DFT results

Crystal	Space group	System	Theory	Remark	Result
Cd3SnS4	Cmmm	As substituting for S (next to 4 Cd and 2 Sn), 25% As	LAK	doubtful: the average over energy may be far from the value at the Fermi level itself, and can even change the other way	density of states within about 0.4 eV of the Fermi level 0.150 states/eV per atom
layered hexagonal aluminum nitride	P63/mmc	(0001) surface plane, 6.3 Å slab	PBE	-	surface energy 0.76 J/m2